Calculated properties

Task: estimate the DFT (r2SCAN) result for HfTa3Si2 (Fmm2, No. 42).
Answer: clean-limit coherence length (r2SCAN) 724 nm, clean-limit London penetration depth 61 nm, r2SCAN product λ⟨ω²⟩ of EPC constant and mean square phonon frequency 172 meV² and logarithmic average phonon frequency ω_log in r2SCAN 15.9 meV

Q: What does DFT (r2SCAN) give for ZrMo7 (P4/mmm)?
A: The clean-limit coherence length (r2SCAN) is 5312 nm, the r2SCAN London penetration depth λ_L in the clean limit is 34 nm, the r2SCAN product λ⟨ω²⟩ of EPC constant and mean square phonon frequency is 200 meV² and the logarithmic average phonon frequency ω_log in r2SCAN is 22.1 meV.